Calculated properties

Formula; Symmetry; Case; Method; Result
w-AlN; -; N-site Cl (Cl_N), charge +2, atom: N with 5 Al at 1.93 to 2.28 Å, 4.7 Å from the defect; r²SCAN; "net Bader charge on N in the ground state -2.43 e; defect-induced change in the Bader charge on nitrogen -0.03 e"
β-Si3N4; P63/m; Ge on N's site, charge +1, on the N site with 3 Si at 1.73 Å; r²SCAN; "Bader charge of one N atom 3.2 Å from the defect center -2.33 e; ⟨q_Bader⟩ over 3 Si atoms at 3.7 Å from the defect centre 3.10 e"